{"compound": "Ti5Al2CN2", "space_group": "R-3m", "system": "(01-12) surface", "method": "DFT-r2SCAN", "surface energy per unit area [J/m²]": 1.88}
{"compound": "alpha-Nb2C(101) surface", "space_group": "#62", "method": "DFT-r2SCAN", "surface energy per unit area [J/m²]": 2.89}
{"compound": "Ag2HgSiSe4", "space_group": "I-42m", "system": "(001) surface", "method": "r²SCAN+rVV10", "surface energy per unit area [J/m²]": 0.34}
{"compound": "niobium chromium silicide (Nb4CrSi3)", "space_group": "#140", "system": "(110) surface plane", "method": "DFT-r2SCAN", "surface energy per unit area [J/m²]": 2.39}